Calculated properties

According to HISS + one-dimensional multiphonon theory with HSE06 coupling, a Si–vacancy defect pair (Si_Zn–Vac_O) in ZnO (total magnetic moment 1 μB for q = +3 and 0 μB for q = +2) (remark: one charge is never the lowest (negative U); the pair isn't bound at some charges; from an extrapolated curve; near or past the s-wave limit, so it only shows fast capture; such values missed their lab check badly, and real capture can be far faster) has a direct multiphonon capture cross-section at 300 K (electron capture at charge +3) of 1.2e-12 cm².
According to RPBE//r2SCAN+rVV10, the etch step *Ga + *PH2 + HCl(g) → *Ga-Cl + PH3(g) (HCl turning PH2 into PH3; once the site has reacted with 2 HCl) on bare GaP(110) (1.25 nm² cell) (remark: not checked against measurements; a better way to the gas may need less; a lower path may exist; the saddle may be that of another motion) has an overall barrier (largest rise from any state to a later one, desorption included) of 0.84 eV.
At the HSE06 ΔSCF on r2SCAN+rVV10 geometries level, a C atom (in C12H29N3Ta; bonded to 2 H, N and C; one of 4 alike) of the adsorbed product of the step O-H* + Ta(NtBu)(NEt2)3 → O-Ta(NtBu)(NEt2)2* + HNEt2 on amorphous HfO2 with 6.7 OH groups/nm² (adsorbate coverage of 0.84 per nm²) (remark: its lab check passed, but had no case like this; one small patch, and a learned potential made the glass; the product may have lower forms) shows a core-level C 1s binding energy (from the vacuum level of the adsorbate-free surface, calibrated to one measured line) of 290.03 eV.
According to DD-r2SCAN + one-dimensional multiphonon theory with HSE06 coupling, Pd on Mg's site in MgO in Fm-3m (net spin 1 μB at charge -1 and 0 μB at charge -2) (remark: depends on where the coupling is taken; such values missed their lab check badly, and real capture can be far faster) has a direct multiphonon capture cross-section at 300 K (electron capture at charge -1) of 1.9e-17 cm².
At the DLPNO-CCSD(T)/CBS//B3LYP-D4 plus ωB97M-V/SMD solvation level, the reaction of H2O with GeF2(OH)(SiH3) in water to give GeF2(OH)2 and SiH4 (in pure water, 1 M undissociated molecules, continuum solvation only) (remark: checked against only a few measurements) shows a Gibbs energy of reaction at 25 °C of -7.0 kJ/mol.
According to HSE, Cl on C's site next to P on C's site in 4H-SiC in P63mc (4H polytype, charge -1, spin 1/2, on the hexagonal site of C and the quasi-cubic site of C, about C1 symmetry, nucleus: C with 4 Si at 1.84 to 1.89 Å, 1.84 Å from the atom with the most spin) (remark: probably depends on the cell's size) has a principal ¹³C hyperfine value (smallest in size) of 20.5 MHz, a principal ¹³C hyperfine value (middle in size) of 20.8 MHz, a principal ¹³C hyperfine value (largest in size) of 26.4 MHz and a core-polarization part of the isotropic ¹³C hyperfine coupling of -0.45 MHz.
At the r2SCAN+rVV10 on rev-vdW-DF2 geometries level, an ordered monolayer of the carboxylic acid C7H5F9O2 (R-COOH → RCOO* + ½ H2, R = 1H,1H,2H,2H-perfluorohexyl) on clean Al(111) (surface density 2.42 molecules per nm², 1 in each cell) (remark: not checked against measurements) shows a work function of the uncoated surface of 4.16 eV.
At the r²SCAN level, interstitially incorporated La in amorphous Al3O3N (total cell charge +2, mean over cells of the lowest-energy site) (remark: a learned potential made the glass; charge or spin leaves the guest in some cells) shows a Bader charge of La of 2.00 e and a net spin moment of 1 μB.
According to ωB97M-V//ωB97X-D3(BJ), the gas-phase protolysis Hf(N(CH3)2)4 + H2O2 → Hf(N(CH3)2)3(OOH) + HN(CH3)2 (remark: this method missed its lab check on transition metals' reaction enthalpies) has a reaction enthalpy at 298 K of -80.7 kJ/mol, a Gibbs energy of reaction at 100 °C and 1 bar of -82.2 kJ/mol, a Gibbs energy of reaction at 200 °C and 1 bar of -83.3 kJ/mol, a Gibbs energy of reaction at 300 °C and 1 bar of -84.6 kJ/mol and a Gibbs energy of reaction at 400 °C and 1 bar of -85.9 kJ/mol.
According to r²SCAN, a free-standing [100] nanowire (d = 1.24 nm) of TaAs in I4_1md (wire stoichiometry Ta12As12, 24 atoms in the 1D unit cell, temperature 300 K, axial current flow) (remark: not checked against measurements; partly reconstructed from the ideal cut; magnetic here, unlike the bulk, perhaps spuriously; another spin state competes; another spin state is nearly tied, and may conduct very differently) has a ballistic conductance (Fermi level shifted by -0.1 eV) of 3.11 G₀ and a ballistic conductance (Fermi level shifted by +0.2 eV) of 3.26 G₀.
According to LC-ωPBE-D3(BJ)/SMD//B3LYP-D4, the reaction of the F⁻ anion with MoO2(OH)–OMoO2OH (model compound for MoO3) that cleaves the Mo–O linkage in water (1 explicit waters added, 1 mol/L etchant, incoming group attaches to the metal first) (remark: this method missed its lab check; the metal has fewer neighbors than in many solids, so may react far more easily than its film; the metal may hold too few waters; with so few waters the barrier may be far off; ωB97M-V's barriers on metals are below measured ones; forms with a further bridge, which can be much lower, were left out) has a Gibbs energy barrier at 25 °C (largest rise from the reactants or any minimum reached first) of 35.7 kJ/mol and a log10 of the Eyring rate per bond in s⁻¹ (25 °C, 1 mol/L of etchant) of 6.5.
At the HSE level, Zn on Hf's site in HfSiO4 in I41/amd (net spin 1 μB at charge +1 and 0 μB at charge 0) (remark: the same atoms are lower as another defect) shows a transition level above valence band (+1/0) of 0.49 eV and a transition level below conduction band (+1/0) of 6.75 eV.
At the TASK on r2SCAN geometries level, Zn2SnO4 (P4122) doped to 1.5×10²¹ cm⁻³ with Ce on the Zn sublattice (6.25% of sites) (neutral dopants periodically arranged on sites of symmetry 2 with 4-fold oxygen coordination, undoped lattice constants from r2SCAN, SOC omitted) (remark: not checked against measurements) shows a shift on doping of the fourth-lowest level into which the valence band edge splits (minority spin) of 0.000 eV and a spectral weight of the fourth-lowest level into which the valence band edge splits (minority spin) of 41 %.
According to CCSD(T) with measured sublimation enthalpies and rev-vdW-DF2's formation energy of the solid, the reaction 3 Mo(N(CH3)2)4(g) + SiHCl3(g) → Mo3Si(s) + 12 CH3NCH2(g) + 5 H2(g) + 3 HCl(g) has a reaction enthalpy at 298 K of 6.76 eV.
At the rev-vdW-DF2 level, CH3CHC adsorbate on Ni2Al3(10-11), Al-terminated shows a shortest bond from adsorbate C to surface Al of 2.01 Å, a longest C-C bond length within the adsorbate of 1.52 Å and a longest C-H bond length within the adsorbate of 1.11 Å.
According to r2SCAN+rVV10, trivalent Si center back-bonded to two Si atoms and one O atom near the Si(001)/Al2O3 interface (0.6 Å into the Si from interface 1, the upper (001) face of Si against Al2O3, total charge 0, reaction: Si-H + NH3 → Si-NH2 + H2) (remark: one path at one site in one model; the bonds that change differ from those named; not checked against measurements) has a forward barrier of 1.00 eV.
At the HSE level, an interstitial Cr atom in cubic BAs (at the global minimum of its migration energy profile) (remark: not checked against measurements) shows an isotropic principal value of the elastic dipole (positive if it expands the crystal) (charge +1, Fermi level at the valence band top) of 13.8 eV.
At the PBE0-D3(BJ)/SMD//B3LYP-D4 level, the aqueous cleavage of the Si-H bond of Si(SiH3)3-H (a cluster model of silicon) by water (1 further explicit water, in pure water, direct path with no adduct) (remark: this method missed its lab check) shows a Gibbs energy barrier at 25 °C (largest rise from the reactants or any minimum reached first) of 163.4 kJ/mol and a log10 of the Eyring rate per bond in s⁻¹ (25 °C, in pure water) of -15.8.
At the RPBE level, oxygen vacancy near the HfSiO4/Si(001) interface (2.7 Å into the amorphous HfSiO4 from interface 1, the upper (001) face of Si against HfSiO4, total charge 0, reaction: the O vacancy + H2 → 2 H on its cations) (remark: one path at one site in one model; not checked against measurements) shows an energy of the initial state relative to the neutral site alone and H2 in the gas of 0.48 eV and an energy of the transition state relative to the neutral site alone and H2 in the gas of 1.23 eV.
At the G0W0@ωB97X-D3(BJ)//ωB97X-D3(BJ) level, gaseous GeMe3(Me-amd) (name: (N,N'-dimethylacetamidinato)trimethylgermane) (remark: not checked against measurements) shows a binding energy of occupied level 17 (counted from the highest, with levels of like energy grouped) of 21.1 eV, a binding energy of occupied level 18 (counted from the highest, with levels of like energy grouped) of 21.7 eV, a binding energy of occupied level 19 (counted from the highest, with levels of like energy grouped) of 22.7 eV, a binding energy of occupied level 20 (counted from the highest, with levels of like energy grouped) of 23.5 eV, a binding energy of occupied level 21 (counted from the highest, with levels of like energy grouped) of 26.5 eV and a binding energy of occupied level 22 (counted from the highest, with levels of like energy grouped) of 28.7 eV.
At the GGA-PBEsol level, the band of the O-C stretch of CH3 bonded to O (the higher in wavenumber of 2 such; 2 modes per cell) at the reacting site after the step Hf-O-H* + Ti(OMe)4 → Hf-O-Ti(OMe)3* + MeOH (earlier: HfCl4 binds at O-H and loses Cl as HCl, then H2O replaces the grafted group's Cl with OH, releasing HCl (three times)) on hydroxylated (101) face of α-cristobalite SiO2 with 4.9 OH nm⁻² present as single silanols (simulation cell of 1.6 nm²) (remark: the product may have lower forms) shows a mean length of the stretching bonds of 1.400 Å.
According to rev-vdW-DF2, the AlH(CH3) adsorbate on the IrAl(110) slab with mixed Al–Ir termination and a pre-existing adlayer of 7.8 CH3 units per nm² (A = 1.02 nm²) (remark: the surface itself rearranges; the layer rearranges into a higher form than its reference, and a lower one may exist) has a shortest bond from adsorbate Al to surface Ir of 2.38 Å, a shortest bond from adsorbate Al to surface Al of 2.91 Å, a shortest bond from adsorbate H to surface Ir of 1.64 Å, a Al-C bond length within the adsorbate of 1.96 Å, a C-H bond length within the adsorbate of 1.10 Å and a Al-H bond length within the adsorbate of 1.99 Å.
According to rev-vdW-DF2, RhCl(CO)2(ads) → RhCl(CO)(ads) + CO(ads) on Al-covered Rh(211), initial Al coverage 5.6 atoms nm⁻² (A = 1.07 nm²) has a Rh-O distance in the transition state (breaking bond) of 2.61 Å, a magnitude of the transition state's imaginary frequency (rigid slab) of 55 cm-1, a net Bader charge on the adsorbate in the transition state of -1.64 e and a zero-point correction to the forward barrier of -0.01 eV.
According to TASK, interstitial H close to the interface of HfO2 on the Ga-terminated (001) surface of GaAs (2.5 Å into the GaAs from interface 2, the lower cation-terminated (001) face of GaAs against HfO2, bonded to 1 As at charge +1, bonded to 1 Ga at charge -1) (remark: one site in one model; a metastable level in HSE06; the same calculation in HSE06 missed its lab check) has a transition level above valence band of GaAs (+1/0) of 1.10 eV and a transition level above valence band of GaAs (0/-1) of 0.18 eV.